Computed values

At the r2SCAN+D3(BJ) level, Cs2HfCl2I4 in C2/m shows a static dielectric constant κ of 8.1.